Computed values

BH2N(CH3)2* on Mo(111); RPBE//rev-vdW-DF2 (remark: the same calculation in rev-vdW-DF2 missed its lab check on binding energies); free energy of adsorption with harmonic vibrational contributions at 200 °C and 10 Pa: 0.50 eV; free energy of adsorption with harmonic vibrational contributions at 300 °C and 10 Pa: 0.77 eV; free energy of adsorption with harmonic vibrational contributions at 400 °C and 10 Pa: 1.04 eV
AlH2(acac)/Ir(111), acac: acetylacetonate; rev-vdW-DF2 (remark: this method missed its lab check on binding energies; a bond is so stretched that an adsorbate may be little more than its pieces); free energy of adsorption with harmonic vibrational contributions at 200 °C and 10 Pa: -2.41 eV; free energy of adsorption with harmonic vibrational contributions at 300 °C and 10 Pa: -2.13 eV; free energy of adsorption with harmonic vibrational contributions at 400 °C and 10 Pa: -1.86 eV
SiF4 on the Mo/Si-terminated (110) surface of tetragonal MoSi2; rev-vdW-DF2 (remark: this method missed its lab check on binding energies); free energy of adsorption with harmonic vibrational contributions at 200 °C and 10 Pa: 0.81 eV; free energy of adsorption with harmonic vibrational contributions at 300 °C and 10 Pa: 1.02 eV; free energy of adsorption with harmonic vibrational contributions at 400 °C and 10 Pa: 1.22 eV
SiBr2Cl2 adsorbed on the TiSi2 (131) facet terminated by silicon and titanium (C54 structure, a axis shortest, c axis longest); r²SCAN+rVV10//rev-vdW-DF2 (remark: the same calculation in rev-vdW-DF2 missed its lab check on binding energies; some starts fell apart, so it may be short-lived); free energy of adsorption with harmonic vibrational contributions at 200 °C and 10 Pa: 0.42 eV; free energy of adsorption with harmonic vibrational contributions at 300 °C and 10 Pa: 0.68 eV; free energy of adsorption with harmonic vibrational contributions at 400 °C and 10 Pa: 0.93 eV
HMe-amd adsorbed on Al/Rh-terminated RhAl(110), HMe-amd: N,N'-dimethylacetamidine; r²SCAN+rVV10//rev-vdW-DF2 (remark: the same calculation in rev-vdW-DF2 missed its lab check on binding energies); free energy of adsorption with harmonic vibrational contributions at 200 °C and 10 Pa: 0.01 eV; free energy of adsorption with harmonic vibrational contributions at 300 °C and 10 Pa: 0.33 eV; free energy of adsorption with harmonic vibrational contributions at 400 °C and 10 Pa: 0.65 eV
AlF3* on Rh(111); RPBE//rev-vdW-DF2 (remark: the same calculation in rev-vdW-DF2 missed its lab check on binding energies); free energy of adsorption with harmonic vibrational contributions at 200 °C and 10 Pa: 0.64 eV; free energy of adsorption with harmonic vibrational contributions at 300 °C and 10 Pa: 0.87 eV; free energy of adsorption with harmonic vibrational contributions at 400 °C and 10 Pa: 1.11 eV
cyclo[CH(CH2CH3)CH2CH2CH2CH2] adsorbed on Ru(10-11); rev-vdW-DF2 (remark: this method missed its lab check on binding energies); free energy of adsorption with harmonic vibrational contributions at 200 °C and 10 Pa: 0.28 eV; free energy of adsorption with harmonic vibrational contributions at 300 °C and 10 Pa: 0.54 eV; free energy of adsorption with harmonic vibrational contributions at 400 °C and 10 Pa: 0.79 eV
atomic I adsorbed on W(110); rev-vdW-DF2 (remark: this method missed its lab check on binding energies); free energy of adsorption with harmonic vibrational contributions at 200 °C and 10 Pa: -2.63 eV; free energy of adsorption with harmonic vibrational contributions at 300 °C and 10 Pa: -2.42 eV; free energy of adsorption with harmonic vibrational contributions at 400 °C and 10 Pa: -2.21 eV